DFT results

Task: estimate the r2SCAN with HSE06 band edges result for Fe on Ga's site in wurtzite GaN (P63mc) (remark: this method missed its lab check).
Answer: lowest thermodynamically stable charge state -1 e

Q: What does DD-RSH-CAM give for Sn_S in 2H-molybdenum disulphide (P6_3/mmc)?
A: The lowest thermodynamically stable charge state is -2 e.

Q: What does HSE06 give for Cu_i in rhombohedral yttrium oxyfluoride (R-3m) (remark: a lower state may be missing; this method missed its lab check)?
A: The lowest thermodynamically stable charge state is -1 e.

Task: estimate the r2SCAN with HSE06 band edges result for Pd on Si's site in α-Si3N4 (P31c) (on the 6c site with 4 N neighbours at a mean 1.74 Å).
Answer: lowest thermodynamically stable charge state -4 e

Q: What does r2SCAN with HSE06 band edges give for Br on O's site in α-Al2O3 (R-3c) (remark: a further charge may be stable; this method missed its lab check)?
A: The lowest thermodynamically stable charge state is 0.00 e.

Task: estimate the r2SCAN with HSE06 band edges result for Ti_Zr in zircon-type ZrSiO4 (remark: the carriers may be the host's own; a charge may not be stable; this method missed its lab check).
Answer: lowest thermodynamically stable charge state -2 e

Q: What does HSE06 give for Ru_Ga in zincblende gallium(III) phosphide (remark: a charge may not be stable)?
A: The lowest thermodynamically stable charge state is -2 e.

Task: estimate the HSE06 result for B_As in monoclinic arsenic selenide (P2_1/c) (4e Wyckoff site, 3 Se neighbours, mean distance 2.42 Å) (remark: a further charge may be stable; a charge may not be stable; a lower state may be missing).
Answer: lowest thermodynamically stable charge state -2 e

Task: estimate the r2SCAN with HSE06 band edges result for C on N's site in wurtzite AlN (P63mc) (remark: a further charge may be stable; this method missed its lab check).
Answer: lowest thermodynamically stable charge state -1 e

Task: estimate the r2SCAN with HSE06 band edges result for Cu_C in β-silicon carbide (remark: a further charge may be stable; a lower state may be missing; this method missed its lab check).
Answer: lowest thermodynamically stable charge state 0.00 e

Q: What does r2SCAN with HSE06 band edges give for Mn on Ta's site in B-Ta2O5 (C2/c) (remark: this method missed its lab check)?
A: The lowest thermodynamically stable charge state is -3 e.

Q: What does DD-RSH-CAM give for Fe_i in cubic boron arsenide (remark: a lower state may be missing; this method missed its lab check)?
A: The lowest thermodynamically stable charge state is 0.00 e.

Q: What does DD-RSH-CAM give for F_C in cubic diamond (carbon) (remark: a charge may not be stable; a further charge may be stable)?
A: The lowest thermodynamically stable charge state is -1 e.

Q: What does DD-RSH-CAM give for Ca_Si in diamond cubic silicon (remark: a charge may not be stable)?
A: The lowest thermodynamically stable charge state is -2 e.

Q: What does r2SCAN with HSE06 band edges give for K_Zr in monoclinic zirconium dioxide?
A: The lowest thermodynamically stable charge state is -3 e.

Task: estimate the DD-RSH-CAM result for Ti_i in corundum-type gallium(III) oxide (remark: a lower state may be missing; a further charge may be stable; this method missed its lab check).
Answer: lowest thermodynamically stable charge state 0.00 e

Task: estimate the DD-RSH-CAM result for C on Al's site in ScAl7N8 (Cm) (an ordered alloy, on the 2a site with 4 N neighbours at a mean 1.91 Å) (remark: a charge may not be stable; this method missed its lab check).
Answer: lowest thermodynamically stable charge state -3 e

Q: What does HSE06 give for N_i in rocksalt magnesia (remark: a lower state may be missing; the guest may have taken a host atom's site; a charge may not be stable; a further charge may be stable; this method missed its lab check)?
A: The lowest thermodynamically stable charge state is -3 e.

Q: What does DD-RSH-CAM give for Ru_Li in LiNbO3-type lithium tantalate (remark: a further charge may be stable)?
A: The lowest thermodynamically stable charge state is -1 e.

Q: What does HSE06 give for O_i in wurtzite indium(III) nitride (P6_3mc) (remark: a lower state may be missing; a further charge may be stable; this method missed its lab check)?
A: The lowest thermodynamically stable charge state is 0.00 e.

Task: estimate the DD-RSH-CAM result for Sc_Sn in cassiterite (stannic oxide) (remark: a lower state may be missing; a further charge may be stable; this method missed its lab check).
Answer: lowest thermodynamically stable charge state -1 e

Task: estimate the HSE06 result for F_i in magnesium aluminum oxide spinel (remark: a lower state may be missing; a further charge may be stable; this method missed its lab check).
Answer: lowest thermodynamically stable charge state -1 e

Task: estimate the HSE06 result for As_i in α-germanium monotelluride (R3m) (remark: a lower state may be missing; this method missed its lab check).
Answer: lowest thermodynamically stable charge state -1 e

Task: estimate the r2SCAN+rVV10 with HSE06 band edges result for Ir_In in zincblende indium(III) arsenide (remark: a further charge may be stable; this method missed its lab check).
Answer: lowest thermodynamically stable charge state 0.00 e